{"formula": "Hf₄NbN₄", "sg": "I4/m", "case": "point defect V_{Nb}⁰, 36-site supercell, all Δμ = 0 relative to the elemental phases", "xc": "SevenNet-l3i5 (machine-learned potential)", "formation energy [eV]": 1.5}
{"formula": "Hf₃ZrS₆Se₂", "sg": "P3m1", "case": "point defect Zr_{Hf}⁰ (site 3 of 3), supercell of 36 atoms", "xc": "r²SCAN+D3(BJ)", "average nearest-neighbor outward relaxation at the defect site [angstrom]": 0.019, "max. displacement of host atoms [angstrom]": 0.020}
{"formula": "La5InTe4", "sg": "I4/m", "case": "S substituting for Te, 1 in 16", "xc": "PBEsol", "DOS within ~0.4 eV of E_F [states/eV per atom]": 0.559}
{"formula": "Ba₂PbF₆ (0 0 1) surface", "sg": "Immm", "case": "t_film = 6.4 Å", "xc": "SOGGA", "EA [eV]": 0.6}